{"compound": "cubic BaZrO3", "method": "HSE06 hybrid DFT", "remark": "of the electrons alone, at long wavelengths", "refractive index": 2.06, "optical birefringence": 0.000}
{"compound": "olivine LiFePO4", "lab value": "refractive index = 1.695 (triphylite, at 589 nm, middle principal value), size of the birefringence = 0.007 (triphylite, at 589 nm)", "method": "revPBE+D3", "remark": "D3 may have made this false; of the electrons alone, at long wavelengths", "refractive index": 1.92, "optical birefringence": 0.115}
{"compound": "trirutile NiTa2O6", "system": "r2SCAN+U relaxed structure", "method": "r2SCAN+U with independent particles and HSE06's gap, at 589 nm", "refractive index": 2.25, "optical birefringence": 0.0876}
{"compound": "rock-salt PbSe", "space_group": "Fm-3m", "lab value": "refractive index = 4.49 (at 25000 nm)", "method": "r2SCANh", "remark": "of the electrons alone, at long wavelengths", "refractive index": 3.97, "optical birefringence": 0.000}
{"compound": "perovskite BaZrS3", "method": "r2SCAN0", "remark": "of the electrons alone, at long wavelengths", "refractive index": 2.63, "optical birefringence": 0.0144}
{"compound": "ZnWO4", "space_group": "P2/c", "lab value": "refractive index = 2.2", "method": "revPBE", "remark": "of the electrons alone, at long wavelengths", "refractive index": 2.25, "optical birefringence": 0.209}
{"compound": "chalcocyanite (CuSO4)", "lab value": "refractive index = 1.733 (chalcocyanite, at 589 nm)", "method": "DFT (PBEsol)", "remark": "of the electrons alone, at long wavelengths", "refractive index": 2.89, "optical birefringence": 0.346}
{"compound": "rocksalt BaS", "system": "using r2SCAN+D4 cell and atomic positions", "lab value": "refractive index = 2.16 (at 590 nm)", "method": "r2SCAN meta-GGA", "remark": "of the electrons alone, at long wavelengths", "refractive index": 2.10, "optical birefringence": 0.000}
{"compound": "beta-Bi2Mo2O9", "method": "BLYP", "remark": "of the electrons alone, at long wavelengths", "refractive index": 2.22, "optical birefringence": 0.0301}
{"compound": "chalcopyrite ZnSnAs2", "system": "r2SCAN+rVV10 optimized structure", "method": "r2SCAN+rVV10 with independent particles and G0W0's gap", "remark": "at long wavelengths", "refractive index": 3.57, "optical birefringence": 0.0290}
{"compound": "β-K2CrO4", "lab value": "refractive index = 1.74 (orthorhombic, at 589 nm, 298 K, anisotropic crystal)", "method": "BLYP", "remark": "it relaxed far from the starting structure; of the electrons alone, at long wavelengths", "refractive index": 1.61, "optical birefringence": 0.00343}
{"compound": "Ba3MgSb2O9", "space_group": "P63/mmc", "method": "PBE+D3", "remark": "of the electrons alone, at long wavelengths", "refractive index": 2.00, "optical birefringence": 0.0364}